Calculated properties

| compound | space group | case | method | remark | result |
|---|---|---|---|---|---|
| monoclinic ZnTeO₄ | C2/c | at a temperature of 600 K | r2SCAN meta-GGA | - | cubic anharmonic force as a percentage of the harmonic force at classical thermal displacements 19; percentage contribution of four-phonon processes to the scattering of heat-carrying phonons 25; tunnelling contribution as a percentage of thermal conductivity 16 |
| tetragonal SmTe₂ | P4/nmm | hole transport | r2SCAN+SOC | The undoped crystal's own electrons and holes change the coefficient by 10 μV/K or more up to 10²⁰ per cm³ at 300 K, up to 10²¹ at 600 K and up to 10²¹ at 900 K, and the second set's often at heavier doping and lower temperature too. Those values hang on the overlap, and on giving electrons and holes the same relaxation time. r2SCAN can close a real gap | Seebeck coefficient (1e+18 cm⁻³ doping, 900 K) 2 μV/K; Seebeck coefficient (1e+19 cm⁻³ doping, 900 K) 2 μV/K; Seebeck coefficient (1e+20 cm⁻³ doping, 900 K) 2 μV/K; Seebeck coefficient (1e+21 cm⁻³ doping, 900 K) 0 μV/K |
| monoclinic Ba(BrO₃)₂ | C2/c | hole transport | r2SCAN+SOC | The holes are so heavy that they may hop rather than move in bands, which the calculation assumes | Seebeck coefficient (1e+18 cm⁻³ doping, 600 K) 822 μV/K; Seebeck coefficient (1e+19 cm⁻³ doping, 600 K) 623 μV/K; Seebeck coefficient (1e+20 cm⁻³ doping, 600 K) 425 μV/K; Seebeck coefficient (1e+21 cm⁻³ doping, 600 K) 225 μV/K |
| hexagonal La₂Si₃O₉ | P6₃/m | at a temperature of 300 K | r2SCAN meta-GGA | - | lattice thermal conductivity κ_L 3.1 W/mK; lattice thermal conductivity without isotope scattering 3.1 W/mK; κ_ph with boundary scattering for 100 nm grains 2.4 W/mK; phononic thermal diffusivity 1.6 mm²/s; volumetric specific heat at constant volume 1.94 MJ/(m³ K); heat-capacity-weighted relative anharmonic linewidth (% of phonon frequency) 2.0 |
| monoclinic LaBiO₃ | C2/c | - | r2SCAN meta-GGA | - | high-frequency dielectric constant 4.17; refractive index n 2.04; optical birefringence 0.102; reflectivity below the band gap 0.117; electronic polarizability 11.8 Å³ per formula unit; highest polar LO phonon frequency 602 1/cm |
| 1T-PtSe2 | P-3m1 | - | r2SCAN+rVV10 | - | mean vibrational frequency 166 1/cm; Debye temperature from the mean phonon frequency 318 K; widest phononic band gap 0 1/cm; zero-point vibrational energy 30.8 meV per atom; c_V(298 K) 0.200 J/g·K |
| tetragonal TaB₂ | I4₁/amd | - | r2SCAN meta-GGA | without LO-TO splitting | highest-frequency Γ mode without LO–TO splitting 785 1/cm |
| hexagonal YScO₃ | P6₃/mmc | electrons in the conduction band | HSE06+SOC | - | peak relaxation-time-normalized power factor at 300 K 20 ×10¹⁰ W/(m K² s); peak relaxation-time-normalized power factor at 600 K 38 ×10¹⁰ W/(m K² s); peak relaxation-time-normalized power factor at 900 K 57 ×10¹⁰ W/(m K² s) |
| orthorhombic Li₄Zn(NH₂)₆ | C222₁ | - | r2SCAN meta-GGA | signs depend on the cell's orientation | EO coefficient r63 -1.74 pm/V; EO coefficient r52 -1.46 pm/V; EO coefficient r41 -1.10 pm/V |
| trigonal Ba₂SrO₃ | P-3m1 | - | r2SCAN meta-GGA | - | ν of the strongest IR band 140 1/cm; integrated IR intensity (strongest peak) 2700 km/mol; sum of IR intensities 4280 km/mol; highest polar LO phonon frequency 427 1/cm |
| rhombohedral Cu₃VTe₃S | R3m | hole transport | r2SCAN+SOC | The undoped crystal's own electrons and holes change the coefficient by 10 μV/K or more up to 10¹⁸ per cm³ at 600 K and up to 10¹⁹ at 900 K, and the second set's often at heavier doping and lower temperature too. Those values hang on the gap, and on giving electrons and holes the same relaxation time. r2SCAN usually makes a gap too narrow. HSE06 gives these bands a gap of 0.99 eV | Seebeck coefficient (1e+18 cm⁻³ doping, 300 K) 387 μV/K; Seebeck coefficient (1e+19 cm⁻³ doping, 300 K) 196 μV/K; Seebeck coefficient (1e+20 cm⁻³ doping, 300 K) 64 μV/K; Seebeck coefficient (1e+21 cm⁻³ doping, 300 K) 51 μV/K |
| KGd(CO3)2 | C2/c | - | r2SCAN meta-GGA | - | per-axis rms displacement of K atoms from equilibrium at 0 K 0.063 Å; per-axis rms displacement of Gd atoms from equilibrium at 0 K 0.033 Å; per-axis rms displacement of C atoms from equilibrium at 0 K 0.054 Å; per-axis rms displacement of O atoms from equilibrium at 0 K 0.068 Å |
| α-Zr₂O(PO₄)₂ | C2/m | - | r2SCAN meta-GGA | - | vibrational free energy at 50 K 90 meV per atom; vibrational free energy at 100 K 89 meV per atom; vibrational free energy at 200 K 81 meV per atom; vibrational free energy at 298 K 68 meV per atom; vibrational free energy at 600 K -5 meV per atom; vibrational free energy at 1000 K -154 meV per atom |
| TlErS2 | R-3m | - | r2SCAN+rVV10 | - | Δa/a_0 in percent at a ΔV/V_0 of 1% 0.34; axial strain ε_c (%) at a volume strain of 1% 0.32 |
| monoclinic Ga₂Ti₂O₇ | P2₁/c | - | r2SCAN meta-GGA | - | static relative permittivity 10.6 |
| ScInS2 | P63/mmc | - | r2SCAN meta-GGA | has imaginary modes | minimum phonon frequency (negative if imaginary) -36 1/cm; phonon cut-off frequency ν_max 367 1/cm |